First-principles data

Pt8 Ta1 (space group #139) by HSE06 => mean atomic volume 15.3 A^3/atom
Lu1 Sb1 Sr1 (space group #139) by r2SCAN => mean atomic volume 32.0 A^3/atom